Computed values

At the GW (G0W0 from r2SCAN) level, trigonal KFeAlH6 [P312] shows a calculated band gap of 2.72 eV.